First-principles data

tetragonal Mn2SiSe4 (I-42m) | DFT (PBEsol) | V/N: 24 Å³/atom